Simulation summary

compound	case	theory	remark	result
gas-phase reaction PF5 → PF4 + F	-	r2SCAN-D4//PBE0-D3(BJ)	-	bond dissociation enthalpy (BDE) at 298 K 526.9 kJ/mol
the gas-phase reaction NbO(NEt2)3 → NbO(NEt2)2 + NEt2	-	ωB97M-V//PBE0-D3(BJ)	not checked against measurements	bond dissociation enthalpy (BDE) at 298 K 346.7 kJ/mol; Gibbs free energy of reaction at 298 K and 1 bar 286 kJ/mol; Gibbs free energy of reaction at 500 K and 1 bar 243 kJ/mol; Gibbs free energy of reaction at 700 K and 1 bar 201 kJ/mol
gas-phase reaction YCl3(OH2) → YCl3 + H2O	-	ωB97M(2)//PBE0-D3(BJ)	not checked against measurements	bond dissociation enthalpy (BDE) at 298 K 116.0 kJ/mol
the gas-phase reaction MoO2Br2 → MoO2Br + Br	-	PBE0-D3(BJ)	-	bond dissociation enthalpy (BDE) at 298 K 350.4 kJ/mol; entropy of reaction at 298 K and 1 bar 148 J/(mol K)
gas-phase reaction InCl2(OSiMe3) → InCl2 + OSiMe3	-	ωB97M(2)//PBE0-D3(BJ)	not checked against measurements	bond dissociation enthalpy (BDE) at 298 K 369.1 kJ/mol
gas-phase reaction SnCl2(NH2)2 → SnCl2(NH2) + NH2	-	CCSD(T)//PBE0-D3(BJ)	not checked against measurements	bond dissociation enthalpy (BDE) at 298 K 303.7 kJ/mol
gas-phase reaction La(NiPr2)3 → La(NiPr2)2 + NiPr2	-	ωB97M-V//PBE0-D3(BJ)	not checked against measurements	bond dissociation enthalpy (BDE) at 298 K 365.4 kJ/mol; Gibbs free energy of reaction at 298 K and 1 bar 306 kJ/mol; Gibbs free energy of reaction at 500 K and 1 bar 263 kJ/mol; Gibbs free energy of reaction at 700 K and 1 bar 219 kJ/mol
gas-phase reaction SnI → Sn + I	-	r2SCAN-D4//PBE0-D3(BJ)	spin-orbit coupling is treated only roughly	bond dissociation enthalpy (BDE) at 298 K 259.7 kJ/mol
gas-phase reaction Co(C2H4)(CO)2(NO) → Co(CO)2(NO) + C2H4	-	ωB97M(2)//PBE0-D3(BJ)	this method missed its lab check; the functionals disagree widely; far from the other functionals	bond dissociation enthalpy (BDE) at 298 K 199.8 kJ/mol
gas-phase reaction IrF → Ir + F	-	ωB97M(2)//PBE0-D3(BJ)	not checked against measurements; spin-orbit coupling is treated only roughly	bond dissociation enthalpy (BDE) at 298 K 375.5 kJ/mol
the gas-phase reaction SiCl(OiPr)3 → SiCl(OiPr)2 + OiPr	-	ωB97M(2)//PBE0-D3(BJ)	not checked against measurements	bond dissociation enthalpy (BDE) at 298 K 525.2 kJ/mol
gas-phase reaction Zr(OMe)4(NCMe) → Zr(OMe)4 + MeCN	NCMe: acetonitrile	ωB97M-V//PBE0-D3(BJ)	not checked against measurements	bond dissociation enthalpy (BDE) at 298 K 26.4 kJ/mol; Gibbs free energy of reaction at 298 K and 1 bar -10 kJ/mol; Gibbs free energy of reaction at 500 K and 1 bar -38 kJ/mol; Gibbs free energy of reaction at 700 K and 1 bar -64 kJ/mol
the gas-phase reaction AlMeF2 → AlF2 + Me	-	r2SCAN-D4//PBE0-D3(BJ)	not checked against measurements	bond dissociation enthalpy (BDE) at 298 K 330.1 kJ/mol
gas-phase reaction Zr(OMe)3(OtBu) → Zr(OMe)2(OtBu) + OMe	-	PBE0-D3(BJ)	not checked against measurements	bond dissociation enthalpy (BDE) at 298 K 447.9 kJ/mol; entropy of reaction at 298 K and 1 bar 182 J/(mol K)
gas-phase reaction HfCl4(NH3) → HfCl4 + NH3	-	CCSD(T)//PBE0-D3(BJ)	not checked against measurements	bond dissociation enthalpy (BDE) at 298 K 94.8 kJ/mol
gas-phase reaction SiCl3(NH2) → SiCl3 + NH2	-	r2SCAN-D4//PBE0-D3(BJ)	not checked against measurements	bond dissociation enthalpy (BDE) at 298 K 427.8 kJ/mol